First-principles data

Crystal & Space group & System & Theory & Substitution energy [eV] \\
\hline
Bi$_2$Pt$_2$O$_7$ pyrochlore & - & Cr replacing Pt (CrPt), 1/8 substitution & PBEsol & -3.66 \\
Sc2Mn3Al & R-3m & Mg substituting for Sc, 1 in 8 & PBEsol & 0.99 \\